[DFT (PBEsol)] SrCaCdAsSb (space group Cmc21), -2% uniaxial strain along [100]: cell volume per atom = 28.2 Å³/atom
[rVV10] InBr₂Cl (space group P1) (remark: without LO-TO splitting): highest Γ-point phonon frequency = 238 cm-1
[PBEsol+D3(BJ)] CsMg₄As₃ (space group P4/mmm): formation energy from the elements = -0.65 eV per atom
[optB86b-vdW] ZrOsSn (space group P-62m): N(E) within ~0.2 eV of EF = 0.444 states/eV per atom
[hybrid DFT (HSE06)] Li₂La₄Pd₃Pt₃ (space group I4/mmm): calculated energy gap = 0.00 eV
[MACE-MPA-0 (machine-learned potential)] TaMo₆ (space group R-3m), (0001) plane strained biaxially by +1%: cell volume per atom = 16.1 Å³/atom
[DFT (r2SCAN)] CuAlSSe (space group Cc): formation energy from the elements = -0.87 eV per atom
[hybrid DFT (HSE06)] MgTiRuIr (space group F-43m): lowest ω_opt(Γ) (< 0 if imaginary) = 174.2 cm-1
[hybrid DFT (HSE06)] half-Heusler TiPtGe, +2% [001] uniaxial strain: lowest ω_opt(Γ) (< 0 if imaginary) = 198.9 cm-1
[DFT (PBEsol)] ordered K₁.₅Na₀.₅S (space group P-4m2): electron effective mass m* = 0.34 mₑ
[MACE-MPA-0 (machine-learned potential)] ScInSe2 (space group P63/mmc), on the lattice of ScInS2 (remark: without LO-TO splitting): highest Γ-point phonon frequency = 285 cm-1
[hybrid DFT (HSE06)] Fr₄ZnAs₂ (space group R-3m): cell volume per atom = 48.7 Å³/atom
[hybrid DFT (HSE06)] ordered Mg₀.₅Cd₀.₂₅Zn₀.₂₅Se₀.₂₅S₀.₇₅ (space group Cm) (remark: doubtful: it includes the strain energy of another functional's geometry): energy of mixing ΔE_mix (reference states: Mg₂CdZnSe₄ and Mg₂CdZnS₄, both in space group I-42m) = 4.158 meV per atom
[PET-OMat-S+D3(BJ) (machine-learned potential)] Sb₄O₂S₂TeSe (space group Cm), -2% [010] uniaxial strain: cell volume per atom = 22.6 Å³/atom
[PET-MAD-S 1.6 (machine-learned potential)] KGaF₃ (space group P-1): Debye temperature ΘD from the average sound velocity = 249.2 K
[DFT (r2SCAN)] Ba₂Y₂AgAuSe₂Te₄ (space group Amm2): formation energy from the elements = -1.58 eV per atom